With r2SCAN+rVV10, we obtain for an adatom of Hf on free-standing monolayer 2H-MoS2 (remark: the same atoms are lower as another defect; such values missed their lab check) an acceptor level (0/1−) above Ev of 2.05 eV, an acceptor level (0/1−) below Ec of -0.28 eV and a CTL (0/-1) w.r.t. vacuum of -4.11 eV.
With ωB97M-V/SMD//B3LYP-D4 with 12 explicit outer waters, we obtain for the aqueous complexation reaction [Co(H2O)6]³⁺ + H2PO4⁻ = [Co(H2PO4)(H2O)5]²⁺ + H2O (ligand, in any protonation state: phosphate) (remark: this method missed its lab check; the method's mean absolute error on like measurements is 1.8 log units; a structure keeps a stray imaginary mode) a common logarithm of the equilibrium binding constant at 25 °C of 3.1 and a standard-state reaction Gibbs free energy (25 °C) of -17.7 kJ mol⁻¹.
Calculations on HCl* dissociation to Cl* and H* on the Co/Si-terminated CoSi(100) surface with rev-vdW-DF2 (remark: not checked against measurements) yield a reaction energy for separately adsorbed reactants and products of -0.93 eV.
With detailed balance with unit sticking on optB88-vdW//rev-vdW-DF2, we obtain for MoBr3 adsorbed on Si-terminated tetragonal MoSi2(112) (remark: the same calculation in rev-vdW-DF2 missed its lab check on binding energies) a common logarithm of the desorption rate coefficient k_des in s⁻¹ at 200 °C of -33.6, a common logarithm of the desorption rate coefficient k_des in s⁻¹ at 300 °C of -24.5 and a common logarithm of the desorption rate coefficient k_des in s⁻¹ at 400 °C of -18.2.
Calculations on a suspended (010)-oriented film, 1.85 nm in thickness, of TiSi2 (#70) (a < b < c, 27 atomic layers thick, both surfaces Si-terminated, cut 0.72 Å above the next Ti plane, T = 300 K, transport along [100]) with RPBE on rescaled r2SCAN geometries (remark: not checked against measurements) yield a width-normalized ballistic conductance of 13.2 G₀/nm, a ballistic conductance per unit cross-sectional area of 0.548 ×10¹⁵ S/m², a ratio of ballistic conductance per cross-sectional area to that of the bulk of 0.828 and a ratio of electrical conductivity to that of the bulk for a common constant relaxation time of 0.590.
Calculations on the bond-breaking step that turns adsorbed AlH2F into adsorbed AlHF plus hydrogen adatom on Al/Ir-terminated IrAl(110) with r2SCAN+rVV10//rev-vdW-DF2 (remark: the same calculation in rev-vdW-DF2 missed its lab check; a bond is so stretched that an adsorbate may be little more than its pieces) yield a transition-state energy relative to the adsorbed reactant of 0.13 eV.
With r2SCAN+rVV10, we obtain for BCl3 on amorphous HfO2 (6.7 F per nm²) (molecularly adsorbed at 0.84 per nm²) (remark: one small patch, and a learned potential made the glass; the surface is metastable, as it has a lower form) a shortest bond from adsorbate Cl to surface Hf of 2.62 Å, a shortest bond from adsorbate B to surface O of 1.45 Å and a largest change in B-Cl bond length on adsorption of 0.233 Å.
With harmonic transition-state theory on RPBE//rev-vdW-DF2, we obtain for the H-transfer step from adsorbed CH3CHC(O)CHCHCHCH to the Ir(111) surface, CH3CHC(O)CHCHCHCH* → CH3CHC(O)CHCHCHC* + H* a log10 of the forward rate constant in s⁻¹ at 200 °C of 8.4, a log10 of the forward rate constant in s⁻¹ at 300 °C of 9.2, a log10 of the forward rate constant in s⁻¹ at 400 °C of 9.8 and a lg(k_rev/s⁻¹) at 300 °C, site-normalised, unit coverages of 7.8.
Calculations on the aqueous cleavage of the Si-C bond of SiF3-CH3 (a cluster model of a low-k organosilicate) by HF (6 further explicit waters, etchant at 1 mol/L, associative path) with LC-ωPBE-D3(BJ)/SMD//B3LYP-D4 (remark: this method missed its lab check) yield a Gibbs free energy of the product complex relative to the separated reactants at 25 °C of -72.2 kJ mol⁻¹.
With DFT (PBEsol), we obtain for Mg-Ti co-doped wurtzite AlN with 16.7% Mg and 16.7% Ti on the cation sites (zero pressure, one Al32Mg8Ti8N48 SQS, single-domain state) (remark: not checked against measurements) an elastic constant C11 of 309 GPa, an elastic constant C12 of 136 GPa, an elastic constant C13 of 119 GPa, an elastic constant C33 of 235 GPa and an elastic constant C44 of 93 GPa.
With DFT (r2SCAN), we obtain for the Σ5 (670)/(9-20)[001] asymmetric tilt grain boundary in fcc Cu a radius of the largest interstitial hole, to the nearest nucleus of 2.05 Å.
With HSE06 on r2SCAN geometries, we obtain for an O atom (bonded to 2 Ga and 1 Zn; to 2 Ga and 2 Zn without the defect; 3.03 Å from the defect) at an O vacancy (charge 0; the missing O was bonded to 1 In, 2 Ga and 1 Zn; nearest metals In at 1.4 Å, Ga at 1.8 Å, Zn at 2.5 Å, Ga at 2.5 Å and Ga at 3.5 Å) in a-In–Ga–Zn–O with cation ratio In:Ga:Zn = 1:2:1 (remark: such values missed their lab check; a learned potential made the glass) an oxygen-17 quadrupolar coupling C_Q of 3.13 MHz.
Calculations on the gas-phase dissociative ionization e⁻ + ZnEt(NCO) → Zn(NCO) + C2H5⁺ + 2 e⁻ with PBE0-D3(BJ)//ωB97X-D3(BJ) (remark: not checked against measurements) yield a minimum energy thermochemically required for the reaction at 0 K of 11.11 eV.
With r2SCAN with a full core hole, we obtain for an O atom (neighbours Zn at 1.94 Å (which has 4 O), In at 2.05 Å (6 O), In at 2.11 Å (6 O)) in a-In–Ga–Zn–O with cation ratio In:Ga:Zn = 2:1:1 (quenched sample no. 4, free of defects, convolved with a 1 eV broadening function, energies calibrated on the observed peak of ZnO) (remark: such values missed their lab check; a learned potential made the glass) an O K-edge absorption threshold (taken at a cross-section of 0.25 Mb) of 531.00 eV, an O K-edge XAS centroid (528–548 eV) of 538.73 eV, an O K-edge NEXAFS peak position (1st of 4) of 533.6 eV, an absorption peak position E_peak at the O K edge (peak 2 of 4) of 537.6 eV, a position of the 3rd of 4 oxygen K-edge X-ray absorption peaks of 541.9 eV and an oxygen K-edge absorption peak energy (4th of 4 peaks) of 544.2 eV.
Calculations on the etch step (*O)2SiF2 + HF(g) + H2O(g) → (*O)SiF3 + *OH + H2O(g) (HF breaking the Si-O back bond, with H2O as the proton's relay; once the site has reacted with 1 HF) on amorphous SiO2 surface bearing 4.1 OH per square nanometre (initial bond lengths at one Si site: Si–F 1.57 and 1.58 Å, Si–O 1.59 and 1.61 Å, cell area 1.45 nm²) with rev-vdW-DF2//r2SCAN+rVV10 (remark: not checked against measurements; one patch of a glass that a learned potential made; one site of one small amorphous model; the surface is metastable, as it has a lower form) yield a coadsorption energy of the two molecules before reaction (negative = bound) of -1.36 eV, a reaction energy at infinite separation of both reactants and products of -0.59 eV, a reaction energy before product desorption, relative to the separated reactants of -1.06 eV and a ΔE_des of the gaseous product of 0.47 eV.
With DFT (PBEsol), we obtain for antipolar orthorhombic (Pbca) ZrO2 with Zn on 6.25% of the cation sites and compensating vacancies on 3.12% of the O sites (stress-free, one quasi-random Zr30Zn2O62 cell) (remark: not checked against measurements) a shortest edge length of the pseudo-cubic unit cell of 5.028 Å, an intermediate pseudo-cubic cell parameter of 5.098 Å and a max(apc, bpc, cpc) of 5.207 Å.
Calculations on a missing carbon atom complexed with a germanium-for-silicon substitution (v(C)–Ge(Si)) in 4H-SiC (4H polytype, charge +1, spin 1/2, on the hexagonal site of Si and the quasi-cubic site of C, about Cs symmetry, nucleus: Si with 3 C at 1.84 to 1.89 Å, 3.27 Å from the atom with the most spin) with DD-PBE0 on HSE06 geometries (remark: the isotropic part lacks core polarization) yield an A_iso(²⁹Si) of -88.4 MHz and an axial component b of the ²⁹Si hyperfine tensor (A∥ = a + 2b) of -13.5 MHz.
Calculations on the reaction CH3NCH* → CH3NC* + H* on Si-terminated MnP-type RhSi(011) (axes b < a < c) with harmonic transition-state theory on RPBE//rev-vdW-DF2 yield a log10 of the forward rate constant in s⁻¹ at 200 °C of 0.9, a log10 of the forward rate constant in s⁻¹ at 300 °C of 3.1, a log10 of the forward rate constant in s⁻¹ at 400 °C of 4.6 and a lg(k_rev/s⁻¹) at 300 °C, site-normalised, unit coverages of 7.9.
With r2SCAN+rVV10, we obtain for the reaction Si-H + HF → Si-F + H2 of one molecule with one Si-H bond in Si-rich a-SiN:H with 13 at.% H (Si52N56H16 model) (at one 1.48 Å bond picked as typical, with the attacked Si bonded to 1 H, 2 N and 1 Si, and the leaving H to 1 Si) (remark: the glass is a bond-switching model) a ZPE correction to the energy of the unreacted molecule next to the bond (relative to the free gas and bare glass) of 0.06 eV, a ΔZPE‡ relative to the separated gas molecule and glass host of 0.00 eV and a zero-point vibrational energy correction to ΔE_rxn (from the separated molecule and glass, by-product taken out to the gas phase) of -0.14 eV.
With r2SCAN+rVV10//rev-vdW-DF2, we obtain for the reaction CHCCHCHCHC* → CHCCH* + CHCHC* on Si-terminated IrSi(011) (axes b < a < c) (remark: not checked against measurements) a reaction energy for separately adsorbed reactants and products of 0.31 eV.
With r2SCAN+rVV10, we obtain for O2/a-Al2O3 with 7.2 surface OH groups per nm² (molecularly adsorbed at 0.90 per nm²) (remark: one small patch, and a learned potential made the glass; the surface is metastable, as it has a lower form) a shortest nonbonded O···Al distance between adsorbate O and surface Al of 3.05 Å and a largest O-O bond length change, adsorbed minus free molecule of 0.000 Å.
Calculations on HF2⁻-induced splitting of GeHF2-SiH3 (SiGe model cluster) at its Ge–Si bond under aqueous conditions (3 extra explicit H2O, [etchant] = 1 M, associative pathway) with LC-ωPBE-D3(BJ)/SMD//B3LYP-D4 (remark: this method missed its lab check) yield a complexation free energy at 25 °C (reactant complex minus separated reactants) of 25.4 kJ mol⁻¹, a G_rel of the 1st intermediate (adduct, T = 25 °C, referenced to separated reactants) of 15.0 kJ mol⁻¹, a Gibbs free energy change from the free reactants to the second transition state (formation of the Ge–F bond and 2 hydrogen transfers) at 25 °C of 85.5 kJ mol⁻¹, a Gibbs free energy of the second intermediate (adduct) relative to the separated reactants at 25 °C of 63.5 kJ mol⁻¹, a ΔG‡ for Ge-Si cleavage with H transfer via TS3 measured from the separated reactants at 25 °C of 166.7 kJ mol⁻¹ and a Gibbs free energy of the product complex relative to the separated reactants at 25 °C of -13.1 kJ mol⁻¹.
Calculations on the gas-phase dissociative electron attachment e⁻ + Fe(iPr-amd) → Fe + iPr-amd⁻ (iPr-amd: N,N'-diisopropylacetamidinato) with B2GP-PLYP-D3(BJ)//ωB97X-D3(BJ) (remark: not checked against measurements; a ground state's spin is unsure) yield a minimum energy thermochemically required for the reaction at 0 K of 0.91 eV.
With RPBE//r2SCAN+rVV10, we obtain for the reaction Si-H* + Si2Cl6 → Si-Si(SiCl3)Cl2* + HCl (ligand exchange on a hydrogen-ended surface; SiCl3 = trichlorosilyl) on Si(111):H (one H per top-layer Si) (1.15 nm² supercell) (remark: not checked against measurements) a barrier height ΔE‡ referenced to the adsorbed reactant state of 3.05 eV, a ΔE‡ relative to separated reactants of 3.22 eV, a reverse barrier from the adsorbed products of 1.91 eV and an overall activation energy (maximum energy increase from any state to any later state, including desorption) of 3.22 eV.